tetragonal Ni9ZnGa2 (P4/mmm) was studied in r²SCAN, where its magnetic moment equals 0.28 μB/atom.
Within HSE06, orthorhombic Ni3GeS4 (Pmm2) is found to have a volume of 16.3 Å³/atom.
monoclinic HgMnBr6 (C2/m) was studied in LAK, where its largest spin moment on one atom equals 3.352 μB.
Within LDA, monoclinic C4H4FN3O (P21/c) (under 6 GPa pressure) (remark: doubtful) is found to have an electron effective mass of 2.99 m_e.